When PbMgCd2TeSSe2 (P1) is calculated with HSE (remark: doubtful: it includes the strain energy of another functional's geometry), the energy of mixing ΔE_mix (reference states: PbCd3TeSSe2 and PbMg3TeSSe2, both in space group Cm) is -0.207 meV atom⁻¹.